DFT results

[r2SCAN+rVV10] CaRe3(OH)3S4·3H2O (space group P-3): bandgap pressure coefficient α_P = 8.8 meV/GPa, theoretical bandgap volume deformation potential α_V = -0.37 eV, theoretical rate of change of the minimum vertical gap with the natural logarithm of volume = -0.43 eV, inverse volume compressibility = 42.1 GPa
[r2SCAN+U] Na2MgCrF7 weberite: Cr magnetic moment = 2.41 Bohr magnetons
[r2SCAN+U] CuRhAsO6 (space group Cc): magnetic moment = 0.00 μ_B/atom
[r2SCAN] copper titanium selenide (CuTi4Se8) (space group F-43m): Ti magnetic moment = 0.16 Bohr magnetons